Simulation summary

Compound, Space group, Theory, Remark, Energy of mixing from ZrZnAl2 and ZrZnIn2 in the P4/mmm structure [meV/atom]
Zr2Zn2Al3In, No. 69, r²SCAN+SOC, doubtful: it includes the strain energy of another functional's geometry, 25.05
ZrZnAlIn, Pmmm, RPA@r²SCAN, -, 28.05